Computed values

r²SCAN gives the AlCrS4Zn(101) surface [Imma] (half a plane of Al termination above Zn) a specific surface energy of 1.0 J/m2.
r2SCAN+rVV10 gives the ClLaSe(100) surface [Pnma] (Se termination above Cl) a specific surface energy of 0.7 J/m2.
r²SCAN predicts that the baddeleyite-type O2Ti(010) surface (half a plane of O termination above O) has a specific surface energy of 1.4 J/m2. As measured, O2Ti (rutile, P42/mnm) has a mean surface energy of 2.2 J/m² (anhydrous surface).
r²SCAN gives the CHoRu2Si(112) surface [Cmcm] (Ru termination above Si) a specific surface energy of 1.8 J/m2.
r2SCAN+rVV10 predicts that the As2GeSe4(0001) surface [R-3m] (Se termination above As) has a specific surface energy of 0.2 J/m2.
r²SCAN predicts that the TiSi2-type Ge2Ti(131) surface (Ge2Ti termination above Ge2Ti) has a specific surface energy of 1.3 J/m2.
r2SCAN+U+rVV10 predicts that a (20-1)-oriented surface of vivianite (Fe3(PO4)2·8H2O) (2 H termination above 2 O, 2 H, 2 O and P) has a specific surface energy of 0.5 J/m2.
r²SCAN predicts that the B4CrPr(100) surface [Pbam] (B termination above B and PrCrB) has a specific surface energy of 2.5 J/m2.
r2SCAN+U predicts that the As2BaCo2O8(01-12) surface [R-3] (O termination above Co) has a specific surface energy of 0.7 J/m2.
r²SCAN predicts that the Si2Zr(111) surface [Fddd] (Si termination above Si and Zr) has a specific surface energy of 1.2 J/m2.
r²SCAN predicts that the (101) surface of Cr2B [I4/mcm] (ending in Cr over B) has a specific surface energy of 3.7 J/m2.
r²SCAN predicts that the Ag3Al2La(10-10) surface [P6/mmm] (half a plane of LaAg termination above Al) has a specific surface energy of 1.2 J/m2.
r2SCAN+rVV10 predicts that the AgBi2F12(100) surface [P-1] (F termination above 2 F) has a specific surface energy of 0.2 J/m2.
r²SCAN predicts that the GdTl(101) surface [P4/mmm] (GdTl termination above GdTl) has a specific surface energy of 0.9 J/m2.
r²SCAN gives the (10-11) surface of Ca2RhZn3 [R-3m] (ending in half a plane of Zn over Ca) a specific surface energy of 0.8 J/m2.
r²SCAN predicts that the (100) surface of Sc4TeSe [P21/m] (ending in Sc over Sc and Se) has a specific surface energy of 1.0 J/m2.
r²SCAN predicts that the AgAlMg2S4(001) surface [I-42m] (half a plane of Mg termination above 2 S) has a specific surface energy of 0.9 J/m2.
r2SCAN+rVV10 predicts that the Br3CuRb2(100) surface [Pnma] (Rb termination above Br and Br) has a specific surface energy of 0.3 J/m2.
r²SCAN gives the Cr3Rh(100) surface [Pm-3n] (half a plane of Cr termination above Cr2Rh) a specific surface energy of 2.2 J/m2.
r2SCAN+U predicts that the CrO6TiW(110) surface [P4_2nm] (O (out of 3 O) termination above 2 O (out of 3 O) and Cr2Ti2W2O6) has a specific surface energy of 1.1 J/m2.
r²SCAN gives the Ba2O3Sr(101) surface [Immm] (BaO termination above SrO) a specific surface energy of 0.6 J/m2.
r²SCAN gives the O6RhRuSr2(10-14) surface [R-3] (2 O termination above Sr2RhRuO2) a specific surface energy of 1.4 J/m2.
r²SCAN predicts that the NaO5PTe(10-1) surface [P-1] (Na termination above O) has a specific surface energy of 0.4 J/m2.
r²SCAN gives the Ga4NbO8(010) surface [C2/m] (GaO1.5 (out of Ga4NbO8) termination above Ga3NbO6.5 (out of Ga4NbO8) and Ga4NbO8) a specific surface energy of 1.3 J/m2.